{"formula": "Cu₄O₄Sc₂Se₃TeY₂", "sg": "#107", "xc": "r²SCAN", "volume [Å³ per atom]": 16.2}
{"formula": "Ca₆FO₅", "sg": "#12", "case": "(010) face, 5.1 Å film", "xc": "HISS", "work function [eV]": 2.41}
{"formula": "AlAs₅Ga₄InP", "sg": "#8", "xc": "r²SCAN", "formation energy [eV per atom]": -0.47}
{"formula": "BBiCaS₄", "sg": "#2", "case": "Caᵢ⁰, 28-atom cell, from the pure elements", "xc": "r²SCAN+D3(BJ)", "formation energy [eV]": -1.91}
{"formula": "AlCuSc₂", "sg": "#123", "case": "V_Cu⁰, 32-atom cell", "xc": "r²SCAN", "mean outward shift of the defect site's first shell of neighbours [Å]": -0.030, "largest shift of a host atom [Å]": 0.053}
{"formula": "zinc-blende AlSb", "case": "Na_Al, 1 in 16", "xc": "r²SCAN+rVV10", "remark": "doubtful: the moment doesn't fit the electron count, so bands are partly filled on this k-mesh", "net spin moment of the cell [μB]": 0.889, "largest spin moment on one atom [μB]": 0.075}
{"formula": "AsO₁₂Sb₃Sc₄", "sg": "#160", "xc": "r²SCAN", "remark": "doubtful", "hole mass (harmonic mean over directions) [m_e]": 1.776}
{"formula": "diamond-cubic Ge", "case": "Nb_Ge, 1 in 32", "xc": "HSE06", "theoretical widest gap near the Fermi level [eV]": 0.538, "theoretical gap between filled and empty levels [eV]": 0.000}
{"formula": "ZrTi2Se6", "case": "sheet", "xc": "HSE06", "ionization potential [eV]": 5.69}
{"formula": "Ta₃W₁₃", "sg": "#38", "case": "V_Ta⁰ (next to 1 Ta and 7 W), 32-atom cell", "xc": "HSE06", "density of states within about 0.4 eV of the Fermi level [states/eV per atom]": 0.402}
{"formula": "La6SnO12", "sg": "R-3", "case": "neutral O vacancy (next to 1 Sn), 38-atom cell, from the pure elements", "xc": "MACE-MPA-0 (machine-learned potential)", "formation energy [eV]": -0.79}
{"formula": "TiCu2", "sg": "Cmcm", "case": "(100) surface, 15.7 Å film", "xc": "WC", "remark": "doubtful: it includes the strain energy of another functional's geometry", "surface energy [J/m²]": 2.65}
{"formula": "Mg10LaPd2", "sg": "P-1", "case": "neutral Mg vacancy (8-fold site), 26-atom cell", "xc": "GGA-PBEsol", "remark": "doubtful: it relaxed to a cell whose proportions differ from the given one's by over 8%", "density of states within about 0.4 eV of the Fermi level [states/eV per atom]": 0.507}
{"formula": "CoIn3", "sg": "P42/mnm", "xc": "GGA-PBEsol", "theoretical band gap [eV]": 0.00}
{"formula": "NiAs-type BaO", "xc": "DD-r²SCANH", "theoretical widest gap near the Fermi level [eV]": 4.759, "theoretical gap between filled and empty levels [eV]": 4.759, "observed": "BaO (Fm-3m): band gap 3.8 eV"}
{"formula": "AlPSe3", "sg": "R3", "xc": "rVV10", "mean electron effective mass [electron masses]": 0.32}